Ti3AlN (Cmcm) by r2SCAN → average net Bader charge per Ti atom 1.13 e, average net Bader charge per Al atom -1.44 e, average net Bader charge per N atom -1.94 e
Pd5Sb2Te2 (C2/m) by r2SCAN → average net Bader charge per Pd atom -0.25 e, average net Bader charge per Sb atom 0.49 e, average net Bader charge per Te atom 0.13 e
Ag₄P₂S₇ (C2/c, monoclinic) by r2SCAN → average net Bader charge per Ag atom 0.48 e, average net Bader charge per P atom 1.47 e, average net Bader charge per S atom -0.70 e
Co2Rh9Ir (P4/mmm) by r2SCAN → average net Bader charge per Co atom 0.49 e, average net Bader charge per Rh atom -0.09 e, average net Bader charge per Ir atom -0.14 e
Fe3CoGa (Cm) by r2SCAN → average net Bader charge per Fe atom 0.09 e, average net Bader charge per Co atom -0.25 e, average net Bader charge per Ga atom -0.02 e
LaPdSn2 (Cmcm) by r2SCAN → average net Bader charge per La atom 1.53 e, average net Bader charge per Pd atom -1.02 e, average net Bader charge per Sn atom -0.26 e
Ca2Nb3Ge4 (P21/c) by r2SCAN → average net Bader charge per Ca atom 1.30 e, average net Bader charge per Nb atom 0.80 e, average net Bader charge per Ge atom -1.25 e
Li₂CeI₈ (C2/m, monoclinic) by r²SCAN+rVV10 → average net Bader charge per Li atom 0.89 e, average net Bader charge per Ce atom 1.86 e, average net Bader charge per I atom -0.46 e